First-principles data

copper metavanadate (CuV2O6) (Amm2, #38) was studied in hybrid DFT (HSE06) (remark: doubtful: two programs disagree under PBEsol), where its average distance from the Cu site to its 5 nearest neighbors equals 2.011 Å.